Calculated properties

According to PBE, trigonal SiC (silicon carbide) (P3m1) has a ΔE relative to P63mc of 0.97 meV atom⁻¹.